DFT results

At the HSE06 hybrid DFT level, SrNiF6(11-20) in R-3m (slab thickness = 3.6 Å) shows a surface formation energy of 0.2 J/m2.

According to optPBE-vdW, NaFeP(101) in P4/nmm (slab thickness = 16.4 Å) (remark: doubtful: it includes the strain energy of another functional's geometry) has a surface formation energy of 1.2 J/m2.

At the vdW-DF-C09 level, Cs2NiBr5(100) in I4mm (slab thickness = 15.0 Å) (remark: doubtful: it includes the strain energy of another functional's geometry) shows a surface formation energy of 0.3 J/m2.

According to PET-OMat-S (machine-learned potential), La2Cu3Al(10-10) in P6_3/mmc (slab thickness = 9.6 Å) has a surface formation energy of 0.8 J/m2.

At the MS0 level, LaNbPO(100) in P4/nmm (slab thickness = 8.0 Å) (remark: doubtful: it includes the strain energy of another functional's geometry) shows a surface formation energy of 1.4 J/m2.

At the DFT-LDA level, the (010) surface of VCr in Cmmm (10.4 Å film) (remark: doubtful: it includes the strain energy of another functional's geometry) shows a surface formation energy of 3.2 J/m2.

At the WC level, RhAl8(100) in I4/mmm (slab thickness = 16.8 Å) (remark: doubtful: it includes the strain energy of another functional's geometry) shows a surface formation energy of 1.2 J/m2.

According to r2SCAN+SOC, the (100) surface of SrPd4Bi2 in P42/mnm (12.3 Å film) (remark: doubtful: it includes the strain energy of another functional's geometry) has a surface formation energy of 0.7 J/m2.

At the r2SCAN meta-GGA level, SnBiSe3(010) in P2_1/m (slab thickness = 8.1 Å) shows a surface formation energy of 0.2 J/m2.

At the HSEsol level, Rh2AgGa2(100) in P4/mbm (slab thickness = 3.5 Å) (remark: doubtful: it includes the strain energy of another functional's geometry) shows a surface formation energy of 1.8 J/m2.

According to DFT-LDA, Ta5Mo2(0001) in R-3m (slab thickness = 19.5 Å) (remark: doubtful: it includes the strain energy of another functional's geometry) has a surface formation energy of 3.6 J/m2.

According to HSE06 hybrid DFT, Ta2WGe6(001) in C222 (slab thickness = 13.4 Å) (remark: doubtful: it includes the strain energy of another functional's geometry) has a surface formation energy of 1.8 J/m2.

According to HSE06 hybrid DFT, Zr3CoNi2Al3(10-10) in P-62m (slab thickness = 11.7 Å) (remark: doubtful: it includes the strain energy of another functional's geometry) has a surface formation energy of 2.2 J/m2.

At the DFT (PBEsol) level, PtZnIn(110) in F-43m (slab thickness = 4.3 Å) shows a surface formation energy of 1.0 J/m2.

At the DFT (PBEsol) level, NaCaClBr2(100) in Cmcm (slab thickness = 4.1 Å) shows a surface formation energy of 0.2 J/m2.

At the r2SCAN meta-GGA level, RuIr3(110) in P4/mmm (slab thickness = 9.5 Å) shows a surface formation energy of 3.2 J/m2.